According to HSE06+D3, C3H9ClGe (P2_1/m) (at a pressure of 4 GPa) has a theoretical minimum direct energy gap of 7.067 eV and a hole effective mass mh* harmonically averaged over directions of 1.359 m0.

At the PBEsol+D3 level, O2ClF (Cc) shows a theoretical minimum direct energy gap of 2.990 eV.

According to HSE, Ca3La3As2PS3 (Cm) has a theoretical minimum direct energy gap of 1.701 eV and a hole effective mass mh* harmonically averaged over directions of 0.601 m0.

At the HSE level, Ga4AlInN6 (Cmmm) shows a theoretical minimum direct energy gap of 2.711 eV.

According to rVV10, Cl (Pbca) (at a pressure of 6 GPa) (remark: doubtful: it relaxed to a cell whose proportions differ from the given one's by over 8%) has a theoretical minimum direct energy gap of 1.266 eV.

At the TASK level, Bi2VAsO8 (I-4) (at the lattice parameters of Y2VAsO8) shows a theoretical minimum direct energy gap of 2.769 eV.

At the SCAN level, AuSbO2 (R-3m) (remark: doubtful: the gap is so narrow that the bands may be crossed or inverted) shows a theoretical minimum direct energy gap of 1.671 eV.

At the HSE06+D3 level, C2Cl4N3P (Cmcm) (at 1 GPa) shows a theoretical minimum direct energy gap of 4.853 eV and a hole effective mass mh* harmonically averaged over directions of 1.584 m0.

At the GGA-PBEsol level, FrKScAgCl6 (F-43m) shows a theoretical minimum direct energy gap of 3.130 eV.

At the HSE12 level, CaAlNO (Pca21) shows a theoretical minimum direct energy gap of 3.920 eV.

At the r²SCAN level, AgIn2AsS2 (I-4m2) shows a theoretical minimum direct energy gap of 0.246 eV.

At the HSE level, Y4S3O4 (Amm2) (at a pressure of 3 GPa) shows a theoretical minimum direct energy gap of 3.261 eV.